First-principles data

PBEsol+SOC run on Co3Ni5 in P4/mmm, on the lattice of Co3Cu5 finished: electronic DOS in a window of about ±0.2 eV centered on the Fermi energy = 1.078 states/eV per atom, max. atomic spin moment ms = 1.749 Bohr magnetons, magnitude of the largest atomic orbital magnetic moment = 0.085 Bohr magnetons
vdW-DF-cx run on CuAgGaBO4 in I-4, on the lattice of NaAgGaBO4 finished: electronic DOS in a window of about ±0.2 eV centered on the Fermi energy = 0.521 states/eV per atom